Computed values

Ir2Zn2B [P4/mbm], (1 0 0) facet, 5.7 Å thick film / DFT-LDA (remark: doubtful: it includes the strain energy of another functional's geometry) / surface energy 3.05 J/m2
HfZrC [P3m1], (11-20) surface, 4.9 Å film / DFT (PBEsol) / work function 3.33 eV
MgLaNi2P2 [P-3m1], Li_Mg, 1 of 4 replaced / MACE-MPA-0 (machine-learned potential) / substitution energy -0.11 eV
Ba3LaAg4 [P4/mmm], (1 1 0) facet, 11.1 Å thick film / HSE06 hybrid DFT / calculated band gap 0.00 eV